Computed values

Measurements on SbSI (phase not stated) find a band gap of 1.79 eV (indirect forbidden, powdered single crystals, diffuse reflectance).
Q: What does G0W0 with spin-orbit coupling give for SbSI (C2/m)?
A: The calculated band gap is 1.99 eV.

Q: What does G0W0 with spin-orbit coupling give for SrZrO3 (Pnma)?
A: The calculated band gap is 5.92 eV.